Relaxed structures from a DFT study of N on O's site in amorphous In-Ga-Zn oxide (In:Ga:Zn = 3:1:2)

They can include metastable forms and reference structures, such as a clean host or a free molecule. Learned potentials proposed many of the starting structures, and made any amorphous part.

A periodic cell (Ga12In36NO95Zn24, charge +1), relaxed in r2SCAN:
168
Lattice="12.9662 0 0 0 12.9662 0 0 0 12.9662" pbc="T T T"
Ga 0.636 0.345 0.031
O 12.58 9.423 0.015
Ga 8.747 12.033 0.365
In 10.724 2.176 0.787
In 12.22 5.239 0.793
Zn 7.295 1.888 0.884
O 1.215 4.566 0.921
O 6.362 5.882 0.946
Zn 3.907 12.954 0.857
O 8.787 3.126 1.027
Zn 8.105 4.935 1.027
O 12.576 12.122 1.003
O 2.078 0.471 1.141
O 4.956 11.196 1.052
O 7.381 12.953 1.242
Zn 4.979 4.571 1.306
In 10.809 9.056 1.255
In 0.667 10.442 1.556
O 4.552 7.991 1.665
In 3.523 9.763 1.675
O 9.611 11.049 1.684
O 5.899 2.914 1.768
O 1.595 8.423 1.805
In 6.811 7.926 1.85
O 11.703 7.073 1.968
N 11.329 3.824 2.21
O 8.99 8.21 2.225
O 3.6 5.193 2.503
Ga 1.967 4.276 2.587
O 10.43 1.102 2.687
In 6.055 12.024 2.7
In 11.261 12.143 2.699
O 4.277 0.394 2.818
O 8.496 5.319 2.91
Zn 0.537 7.246 2.945
O 6.86 9.893 2.926
O 11.912 10.048 2.878
O 2.251 10.945 2.911
Zn 9.566 3.58 2.958
In 1.994 0.496 3.211
O 2.548 2.669 3.347
O 12.237 3.362 3.283
In 10.081 6.678 3.261
In 4.702 2.351 3.357
O 0.937 5.451 3.615
In 3.952 6.867 3.589
In 8.894 9.986 3.604
O 6.133 7.122 3.73
Zn 8.825 0.809 3.775
O 12.946 0.035 3.894
O 7 0.359 4.064
In 6.835 5.176 4.152
O 9.7 11.849 4.262
Zn 11.925 1.695 4.403
Zn 2.009 9.621 4.388
O 8.921 2.689 4.5
O 5.355 3.858 4.609
O 3.806 8.743 4.553
O 5.184 11.217 4.641
O 0.608 8.267 4.679
O 10.155 8.324 4.664
In 5.963 9.195 4.74
Ga 12.668 4.601 4.789
O 10.819 5.375 4.803
Zn 11.868 9.358 4.774
O 2.291 0.423 5.332
O 7.727 10.304 5.538
O 3.584 6.221 5.588
O 12.965 2.921 5.714
In 3.589 11.772 5.846
In 6.754 12.228 5.798
O 7.93 5.459 5.86
O 1.721 10.809 5.9
In 0.257 12.341 6.036
In 9.365 3.859 6.057
O 11.759 10.748 6.122
O 11.399 0.611 6.199
In 4.138 4.374 6.337
O 0.099 5.691 6.295
In 10.427 6.892 6.344
In 10.039 11.942 6.328
Ga 0.621 7.425 6.373
In 1.872 2.134 6.517
O 6.15 8.011 6.5
O 4.068 2.319 6.732
In 4.024 7.944 6.791
O 8.331 0.087 6.861
O 11.967 8.102 6.999
O 5.108 12.636 7.057
Ga 7.091 6.487 7.19
Zn 8.027 9.401 7.221
O 3.886 10.125 7.347
O 10.1 5.149 7.447
O 8.807 7.661 7.405
O 5.635 5.176 7.496
O 1.966 8.039 7.466
O 2.135 3.948 7.555
Zn 11.866 1.86 7.71
O 0.721 0.783 7.77
O 9.837 2.522 7.763
Zn 1.955 10.04 7.819
Zn 0.404 4.823 7.996
O 9.641 10.562 8.018
In 11.616 9.77 8.206
Ga 8.624 1.2 8.276
In 5.214 1.442 8.264
O 0.376 10.916 8.394
O 6.789 10.166 8.626
O 7.144 2.268 8.683
In 4.946 11.196 8.841
O 12.122 3.587 8.908
Ga 10.347 4.159 8.931
O 4.387 7.61 8.859
O 7.155 6.608 9.085
O 0.546 6.261 9.309
Zn 9.092 7.252 9.338
Zn 2.601 3.464 9.361
In 5.23 5.613 9.483
In 2.417 7.155 9.579
In 0.262 12.557 9.608
O 5.848 12.877 9.607
O 8.981 0.055 9.711
O 3.908 2.063 9.845
In 8.449 10.898 9.81
O 3.027 11.581 9.786
O 11.709 1.153 9.899
In 6.166 8.454 9.901
O 11.561 8.582 9.94
O 3.254 5.216 9.979
O 10.49 5.978 9.953
O 9.24 3.594 10.323
Ga 12.116 6.866 10.321
O 8.288 8.792 10.294
Ga 7.545 2.983 10.357
O 11.4 11.531 10.447
O 1.845 8.908 10.526
Zn 3.189 0.338 10.74
Ga 10.478 0.127 10.844
O 6.242 4.231 10.795
O 1.468 3.342 10.915
O 4.929 9.982 10.902
In 12.485 2.838 10.957
Ga 3.034 10.213 11.065
O 5.501 6.936 11.234
O 1.33 0.086 11.298
Zn 6.455 0.037 11.404
Zn 11.486 9.871 11.406
Zn 9.844 5.027 11.583
In 4.919 2.607 11.683
O 6.976 1.902 11.776
O 7.645 11.473 11.825
Zn 6.83 5.79 11.93
O 4.573 0.555 12.14
In 2.248 4.857 12.068
O 12.758 6.568 12.07
O 2.761 6.861 12.188
Zn 8.526 8.238 12.174
O 11.273 4.006 12.273
O 9.923 9.44 12.439
O 8.655 6.187 12.474
Zn 6.043 10.402 12.548
O 9.864 0.385 12.568
In 1.208 8.156 12.564
O 12.451 1.707 12.734
O 3.969 3.974 12.767
Zn 4.53 7.255 12.839
O 2.47 10.168 12.843
O 6.813 8.706 12.933

A periodic cell (Ga12In36NO95Zn24, charge +1), relaxed in HSE06:
168
Lattice="12.9662 0 0 0 12.9662 0 0 0 12.9662" pbc="T T T"
Ga 0.639 0.342 0.028
O 12.61 9.401 0.022
Ga 8.736 12.068 0.371
In 10.726 2.188 0.795
In 12.221 5.224 0.785
Zn 7.285 1.912 0.875
O 1.202 4.548 0.926
O 6.33 5.904 0.926
Zn 3.909 12.959 0.862
O 8.787 3.139 1.029
Zn 8.082 4.952 1.039
O 12.602 12.106 1.005
O 2.075 0.473 1.146
O 4.966 11.201 1.068
O 7.362 0.006 1.234
Zn 4.959 4.575 1.284
In 10.832 9.038 1.261
In 0.676 10.426 1.558
O 4.568 8.026 1.715
In 3.527 9.774 1.667
O 9.608 11.064 1.665
O 5.922 2.956 1.796
O 1.593 8.433 1.821
In 6.814 7.944 1.874
O 11.69 7.056 1.965
N 11.332 3.825 2.202
O 8.994 8.221 2.237
O 3.607 5.205 2.519
Ga 1.969 4.301 2.583
O 10.449 1.083 2.669
In 6.055 12.04 2.705
In 11.27 12.134 2.674
O 4.295 0.426 2.819
Zn 9.556 3.6 2.946
O 8.483 5.335 2.922
Zn 0.526 7.259 2.95
O 6.869 9.897 2.945
O 11.908 10.047 2.866
O 2.26 10.93 2.901
In 1.998 0.534 3.205
In 4.685 2.39 3.333
O 2.556 2.685 3.312
O 12.216 3.383 3.269
In 10.076 6.691 3.264
O 0.932 5.46 3.61
In 3.98 6.873 3.598
In 8.897 9.995 3.593
O 6.147 7.117 3.735
Zn 8.862 0.801 3.791
O 12.959 0.048 3.881
O 7.05 0.308 4.068
In 6.831 5.181 4.165
O 9.742 11.815 4.265
Zn 11.932 1.708 4.384
Zn 2.024 9.63 4.395
O 8.992 2.68 4.507
O 5.365 3.852 4.616
O 3.819 8.732 4.588
O 5.185 11.227 4.641
O 0.606 8.287 4.683
O 10.155 8.327 4.664
In 5.963 9.211 4.745
Ga 12.667 4.607 4.774
O 10.812 5.397 4.793
Zn 11.859 9.371 4.781
O 2.306 0.454 5.319
O 7.723 10.3 5.538
O 3.615 6.211 5.588
O 0.026 2.928 5.678
In 3.602 11.806 5.836
In 6.767 12.217 5.801
O 7.896 5.415 5.887
O 1.736 10.855 5.892
In 0.259 12.37 5.998
In 9.351 3.851 6.068
O 11.791 10.764 6.141
O 11.4 0.61 6.198
In 4.153 4.37 6.34
O 0.096 5.696 6.28
In 10.425 6.888 6.339
In 10.06 11.934 6.328
Ga 0.606 7.428 6.361
In 1.857 2.136 6.534
O 6.147 8.006 6.485
O 4.049 2.334 6.754
In 4.029 7.951 6.773
O 8.349 0.058 6.863
O 11.953 8.104 6.983
O 5.124 12.647 7.044
Ga 7.071 6.484 7.193
Zn 8.038 9.396 7.217
O 3.893 10.146 7.333
O 10.121 5.136 7.428
O 8.802 7.642 7.393
O 1.964 8.049 7.434
O 5.615 5.179 7.522
O 2.117 3.937 7.569
Zn 11.841 1.823 7.744
O 0.716 0.752 7.757
O 9.811 2.516 7.763
Zn 1.96 10.066 7.783
Zn 0.377 4.809 7.979
O 9.659 10.551 8.021
In 11.627 9.756 8.206
Ga 8.611 1.183 8.271
In 5.193 1.439 8.261
O 0.385 10.866 8.466
O 6.791 10.171 8.628
O 7.126 2.237 8.681
O 4.373 7.621 8.835
In 4.944 11.19 8.834
O 12.101 3.57 8.914
Ga 10.339 4.16 8.925
O 7.135 6.628 9.08
O 0.517 6.277 9.266
Zn 9.079 7.257 9.332
Zn 2.593 3.49 9.381
In 5.203 5.643 9.491
In 2.385 7.153 9.489
In 0.246 12.536 9.618
O 5.793 12.879 9.608
O 8.982 0.034 9.701
O 3.891 2.065 9.838
In 8.449 10.888 9.802
O 3.039 11.538 9.804
O 11.708 1.142 9.897
O 10.485 5.98 9.947
In 6.162 8.459 9.892
O 11.572 8.578 9.934
O 3.231 5.262 9.994
Ga 7.516 2.998 10.333
O 9.206 3.613 10.296
Ga 12.114 6.862 10.322
O 8.278 8.799 10.299
O 11.401 11.534 10.484
O 1.901 8.823 10.58
Zn 3.195 0.306 10.738
Ga 10.471 0.123 10.848
O 6.211 4.237 10.77
O 1.436 3.393 10.918
O 4.955 9.975 10.9
In 12.482 2.826 10.963
Ga 3.062 10.167 11.071
O 5.494 6.959 11.225
O 1.321 0.1 11.284
Zn 6.454 0.047 11.389
Zn 11.501 9.852 11.415
Zn 9.84 5.015 11.569
In 4.901 2.596 11.654
O 6.954 1.921 11.756
O 7.652 11.483 11.823
Zn 6.814 5.794 11.911
O 4.567 0.559 12.14
In 2.254 4.858 12.092
O 12.768 6.556 12.064
Zn 8.513 8.229 12.183
O 11.272 4 12.266
O 2.779 6.813 12.376
O 8.635 6.157 12.466
O 9.962 9.355 12.45
O 9.85 0.407 12.56
In 1.231 8.123 12.588
Zn 6.058 10.401 12.556
O 12.432 1.686 12.727
O 3.954 3.925 12.765
O 2.494 10.159 12.841
Zn 4.569 7.247 12.88
O 6.811 8.7 12.96

A periodic cell (Ga12In36O96Zn24), relaxed in r2SCAN:
168
Lattice="12.9662 0 0 0 12.9662 0 0 0 12.9662" pbc="T T T"
Ga 0.727 0.336 0.016
Zn 4.578 7.052 0.045
O 6.898 8.704 0.06
Ga 8.831 12.137 0.29
In 10.749 2.274 0.706
In 12.256 5.226 0.733
Zn 3.95 0.079 0.877
Zn 7.299 1.89 0.868
O 1.192 4.395 0.887
Zn 8.045 4.884 1.028
O 6.298 5.887 0.975
O 12.648 12.118 0.985
O 8.794 3.096 1.081
O 5.014 11.25 1.062
O 2.109 0.44 1.204
In 10.963 9.027 1.177
Zn 4.971 4.502 1.417
O 9.782 10.991 1.392
O 7.67 0.04 1.509
In 0.78 10.461 1.548
In 3.613 9.742 1.712
O 5.889 2.834 1.793
O 4.65 7.995 1.798
O 11.808 7.024 1.922
In 6.865 7.844 1.926
O 1.617 8.434 1.861
O 11.306 3.892 2.066
O 9.049 8.298 2.115
Ga 2.02 4.228 2.532
O 3.546 5.272 2.483
In 11.299 12.121 2.584
O 10.451 1.173 2.724
In 6.046 12.009 2.749
O 8.563 5.447 2.815
O 11.962 10.032 2.848
O 4.309 0.397 2.862
Zn 9.634 3.641 2.917
Zn 0.613 7.176 2.93
O 6.905 9.903 2.954
O 2.337 10.898 2.963
In 10.108 6.793 3.148
In 2.058 0.56 3.258
Zn 8.666 0.639 3.338
O 2.636 2.672 3.354
In 4.862 2.291 3.53
O 0.759 5.27 3.461
In 8.942 9.958 3.524
In 4.162 6.791 3.682
O 12.954 0.081 3.85
O 6.306 7.072 3.852
O 6.91 0.485 4.083
O 9.67 11.848 4.053
In 7.188 4.998 4.337
Zn 11.611 1.487 4.391
Zn 2.047 9.516 4.393
O 8.598 3.183 4.451
O 5.378 4.048 4.509
O 10.071 8.411 4.616
O 3.894 8.713 4.625
O 10.872 5.655 4.712
O 0.642 8.157 4.675
Zn 11.898 9.245 4.735
O 5.244 11.197 4.664
Ga 12.549 4.798 4.783
In 6.062 9.179 4.782
O 11.842 3.165 5.258
O 2.37 0.345 5.355
O 3.558 6.217 5.632
O 7.817 10.418 5.587
In 3.602 11.655 5.833
In 6.725 12.31 5.823
O 1.68 10.75 5.888
In 0.19 12.285 5.909
In 9.84 3.751 5.96
O 8.165 5.698 6.001
O 11.723 10.693 6.019
O 11.252 0.487 6.116
In 9.917 11.814 6.197
In 4.173 4.37 6.319
O 0.358 5.549 6.274
In 10.163 6.936 6.315
Ga 0.59 7.343 6.404
O 4.358 2.294 6.51
O 6.195 8.107 6.596
O 8.344 0.115 6.809
In 4.04 7.946 6.806
O 11.896 8.034 6.849
In 2.334 1.737 6.943
O 5.102 12.608 7.112
Ga 7.074 6.531 7.276
Zn 7.975 9.487 7.302
O 3.873 10.102 7.338
O 10.433 5.116 7.368
O 0.525 0.776 7.483
O 2.211 3.75 7.514
O 5.642 5.228 7.497
O 1.927 8.066 7.457
O 8.811 7.787 7.592
O 9.914 2.487 7.744
Zn 11.737 1.633 7.785
Zn 1.913 10.056 7.842
Zn 0.49 4.657 8.002
O 9.69 10.582 7.989
In 11.639 9.739 8.066
Ga 8.653 1.202 8.232
In 5.166 1.499 8.324
O 0.33 10.986 8.443
O 7.183 2.191 8.728
O 6.827 10.251 8.753
In 4.928 11.162 8.841
O 2.796 1.057 8.931
O 12.171 3.452 8.942
Ga 10.439 4.185 8.915
O 4.391 7.588 8.853
O 0.499 6.225 9.156
O 7.135 6.586 9.164
Zn 2.696 3.347 9.414
In 0.925 12.754 9.386
In 2.378 7.132 9.456
Zn 9.072 7.267 9.471
In 5.213 5.414 9.56
O 8.989 0.124 9.69
O 4.615 3.027 9.66
O 11.731 8.577 9.799
O 2.937 11.341 9.751
O 5.415 12.944 9.785
O 11.915 0.851 9.914
In 6.138 8.41 9.95
In 8.619 10.856 9.904
O 3.152 5.285 10.014
O 10.501 5.966 9.953
O 9.354 3.535 10.282
Ga 12.149 6.839 10.277
Ga 7.635 2.97 10.356
O 8.252 8.784 10.427
O 1.901 8.739 10.643
Zn 3.409 0.202 10.679
Ga 10.493 0.073 10.822
In 12.561 2.714 10.937
O 1.549 3.235 10.941
O 6.515 4.314 10.935
O 4.957 9.977 10.949
O 10.468 11.203 10.902
Ga 3.059 10.089 11.117
O 5.431 6.908 11.277
Zn 6.456 0.065 11.37
Zn 11.487 9.664 11.37
O 1.502 12.947 11.365
Zn 9.865 4.986 11.577
In 5.051 2.734 11.7
O 7.062 1.874 11.793
Zn 6.896 5.934 11.936
O 7.605 11.553 11.914
O 12.902 6.467 11.979
In 2.253 4.836 12.056
O 4.583 0.712 12.177
O 11.336 3.956 12.215
Zn 8.573 8.211 12.304
O 10.397 8.356 12.333
O 9.889 0.551 12.536
O 8.688 6.067 12.548
O 2.777 6.75 12.575
In 1.251 8.084 12.63
Zn 6.085 10.369 12.58
O 12.519 1.69 12.766
O 4.024 4.041 12.783
O 12.711 9.505 12.92
O 2.553 10.14 12.903
